{"formula": "hexagonal MoS2 (2H, P63/mmc) with 12.5% Re occupancy of the Mo site (2.3×10²¹ Re atoms/cm³)", "case": "layered bulk crystal, periodic neutral dopants, pristine r2SCAN+rVV10 cell, no SOC", "xc": "TASK on r2SCAN+rVV10 geometries", "remark": "not checked against measurements", "energy of the conduction valley at K relative to the valley between Γ and K (undoped host) [eV]": -0.072, "change on doping in the energy of the conduction valley at K relative to the valley between Γ and K [eV]": -0.039}